Simulation summary

Formula  Method  Remark  ΔE$_{ads}$ from the free atom (negative = exothermic) [eV]
isolated W adatom on Cu(100) covered with 0.25 ML of I  r²SCAN+rVV10  this method missed its lab check on metal adatoms; the added element's arrangement is assumed  -4.106